{"compound": "NaInMo2O8", "space_group": "P-1", "method": "r²SCAN", "stiffness coefficient c44 [GPa]": 9.9, "stiffness coefficient c55 [GPa]": 9.7, "stiffness coefficient c66 [GPa]": 13.4, "stiffness coefficient c14 [GPa]": -2.4, "stiffness coefficient c15 [GPa]": -4.3, "stiffness coefficient c16 [GPa]": -1.6}